DFT (PBE) predicts that monoclinic AlNa3F6 has a density of 2.83 g/cm³, an energy above competing phases of -33 meV/atom and a cohesive energy of 4.48 eV/atom. In experiments on it, the density is 2900 kg/m³ (cryolite, 298 K). DFT (PBE) predicts that VBaCs2I6 (P21/c) has a density of 4.28 g/cm³, an energy above competing phases of 52 meV/atom and a cohesive energy of 2.94 eV/atom. r2SCAN meta-GGA predicts that CoFeLu (Imma) has a density of 10.52 g/cm³, an energy above competing phases of -5 meV/atom, a cohesive energy of 4.76 eV/atom and a states at Fermi level of 0.49 per eV per atom. r²SCAN+U gives TcCo4BaO7 (F-43m) a density of 5.93 g/cm³ and an energy above competing phases of 54 meV/atom.